Calculated properties

MgPt2 [I41/amd], Pb substituting for Mg, 1 in 8; DFT-r2SCAN; length of lattice vector a 3.953 angstrom; c lattice constant 24.11 angstrom; average distance from the dopant site to its 12 nearest neighbors 2.866 angstrom; change in average atomic volume 2.099 %
CoNiCu2 [P3m1]; TASK; electronic DOS in a window of about ±0.4 eV centered on the Fermi energy 0.644 states/eV per atom; spin polarization near the Fermi level -55.18 %; largest atomic spin magnetic moment 1.885 μ_B
Co2Pd2Ni5 [C2/m], (100) face, 20.5 Å film; DFT-PBEsol; net magnetic moment μ 0.86 μB/atom
lanthanum platinum bismuthide [P63mc], neutral La vacancy, 54-atom cell, from the pure elements; DFT-HSE06 (remark: doubtful: it includes the strain energy of another functional's geometry); formation energy 3.89 eV
AlB2-type VB2 [P6/mmm], (10-11) surface, 15.6 Å film; r2SCAN+D3(BJ)-ATM; electronic DOS in a window of about ±0.2 eV centered on the Fermi energy 0.350 states/eV per atom
MgCd2HgS4 [Pm], neutral Hg vacancy, 32-atom cell, from the pure elements; r2SCAN+D4; formation energy 3.52 eV
Au4Si [C2221], (100) surface, 11.7 Å film; DFT-HSE06; electronic DOS in a window of about ±0.2 eV centered on the Fermi energy 0.152 states/eV per atom
copper(I) tetracyanoborate [P-43m], substitutional Mo impurity at the Cu site, 1 in 4; DFT-HSE06 (remark: doubtful: the run may have ended in a false, metastable or unconverged electronic or spin state); calculated maximum bandgap in the neighbourhood of the Fermi energy 1.310 eV